First-principles data

DFT (r2SCAN) gives a 2D slab of TiZrMoS₆ an electron work function of 5.93 eV.
LAK predicts that a sheet of HfTe5 (-1.5% biaxial strain in its plane) has an electron work function of 4.21 eV.
DFT-PBE predicts that a 2D slab of Pt₂VSe₆ has an electron work function of 5.28 eV.
DFT (LDA) gives a 2D slab of FeS an electron work function of 4.93 eV.